Computed values

With HISS, we obtain for a Si dangling bond (backed by two O and one Si) with added H near the interface of SiO2 on Si(001) (model 2) (0.9 Å into the amorphous SiO2 from interface 1) (remark: one site in one model; shallow levels aren't counted; a lower structure may be missing) a q for all E_F within the Si band gap of 0.00 e.